1. MnPt2Zn8 intermetallic [Immm, orthorhombic], (010) surface, slab thickness = 10.5 Å: r2SCAN+rVV10 (remark: not the ground state) E_vac − E_F 4.47 eV
2. Zn2Sn2PBi2Sb [P1, triclinic]: DFT (LDA) calculated electronic band gap 0.00 eV
3. La3PdZn intermetallic [C2/m, monoclinic]: SevenNet-l3i5 (machine-learned potential) wavenumber of the lowest-lying optical phonon at the Brillouin zone centre (negative if imaginary) 13.97 cm-1
4. InAlN2 (indium aluminum nitride) [Pna21, orthorhombic]: DFT-HSE06 calculated electronic band gap 2.83 eV; vs observed: Al0.5In0.5N (alloy, wurtzite, P63mc): optical gap 2.56 eV (film, sputtered on sapphire, degenerate n-type 10^20-10^21 cm-3, Burstein-Moss shifted)